Calculated properties

Dy5B2C5 (space group No. 130) by DFT (r2SCAN) => shear modulus 77.8 GPa, Young's modulus 192 GPa, Poisson ratio 0.23, density 8.37 g/cm³, hydrostatic bulk modulus 119 GPa, universal anisotropy index 0.25